First-principles data

compound; space group; case; functional; remark; result
Rh; Fm-3m; free-standing 0.19 nm thick (100) film, 1 atomic layer, 300 K, current along [001]; PBEsol on rescaled r2SCAN geometries; not checked against measurements; "ballistic conductance per unit width at E − EF = -0.2 eV 7.94 G₀/nm; ballistic conductance per unit width at E − EF = -0.1 eV 7.53 G₀/nm; ballistic conductance per unit width at E − EF = +0.1 eV 7.09 G₀/nm; ballistic conductance per unit width at E − EF = +0.2 eV 6.78 G₀/nm"
gas-phase reaction CH3C(CH2)OH → CH2CCH2 + H2O; -; -; transition-state theory on r2SCAN-D4//PBE0-D3(BJ) with Lindemann falloff; the same calculation in ωB97M-V missed its lab check on main-group rates; log10 of the rate constant in s⁻¹ at 300 °C in 100 Pa of N2 -15.1
aqueous complexation of [Ga(C6H4O2)(H2O)4]⁺ by C6H4O2²⁻ yielding [Ga(C6H4O2)2(H2O)]⁻ + 3 H2O; -; ligand, in any protonation state: catecholate; ωB97M-V/SMD//B3LYP-D4 with 12 explicit outer waters; "this method missed its lab check; the method's mean absolute error on like measurements is 1.8 log units"; "log10 of the association constant at 25 °C 18.0; standard Gibbs free energy of reaction at 25 °C -102.7 kJ mol⁻¹"
gas-phase reaction Zn(acac)2(SMe2) → Zn(acac)2 + Me2S; -; acac: acetylacetonato; PBE0-D3(BJ); -; "Zn-S bond length to the leaving ligand in the reactant 2.531 Å; total WMBO to the leaving ligand 0.17; k_rel (relaxed force constant) of the bond undergoing dissociation 30 N/m; q_Bader(leaving ligand) in the reactant 0.12 e; electronic dissociation energy to unrelaxed fragments 82 kJ mol⁻¹"
electron-induced breakup of a free C2F5CH2OH molecule into structurally rearranged CF3CFCH2OH⁺, a neutral fluorine atom and 2 outgoing electrons; -; parent molecule: 2,2,3,3,3-pentafluoro-1-propanol; ωB97M-V//ωB97X-D3(BJ); -; 0 K thermochemical threshold energy 13.29 eV
the reaction Al(CH3CH(CH2)CH3)(Cp)* → Al(CH3CH(CH2)CH3)* + (Cp)* on Al/Co-terminated CoAl(110); -; -; rev-vdW-DF2; -; "breaking Al-C bond distance at the TS 2.74 Å; abs(ν_imag) at the TS, rigid slab 135 cm^-1; net adsorbate charge at the transition state from Bader analysis 0.10 e; ZPE(TS) − ZPE(reactant state) -0.01 eV"
wurtzite AlN; P63mc; P on N's site, charge +1, spin 1/2, about C3v symmetry, nucleus: P with 4 Al at 2.22 to 2.42 Å, part of the defect and with the most spin; DFT-HSE06; the isotropic part lacks core polarization; "A_iso(³¹P) 41.5 MHz; ³¹P anisotropic hyperfine coupling constant b (A∥ = a + 2b) 208 MHz"
bare cobalt(0001); -; "reaction [C5H14NSi]* + HfCl4 → Cl* + [C5H14NSi]HfCl3* at a full inhibitor layer of (dimethylamino)trimethylsilane (bound by SiMe3(NMe2) → SiC5H14N* + ½ H2; 2.0 per nm²), 1.47 nm² cell, gas at 10 Pa"; transition-state theory on rev-vdW-DF2//r2SCAN+rVV10; "not checked against measurements; from a constrained structure, not a true saddle; the rate leaves out the wait in a deeper state, so may be far too fast; the top may be a constrained point on the way into the layer; with estimated vibrations"; "log10(net TOF / s⁻¹) at 150 °C, without competing reactions 3.4; log10(net TOF / s⁻¹) at 250 °C, without competing reactions 2.7; log10(net TOF / s⁻¹) at 350 °C, without competing reactions 0.8"